Calculated properties

[DFT-r2SCAN] RbVN2 (I-42d): hole mass (harmonic mean over directions) = 0.442 m_e
[DFT-r2SCAN] Ag2GaAlO4 (I-4): hole mass (harmonic mean over directions) = 2.651 m_e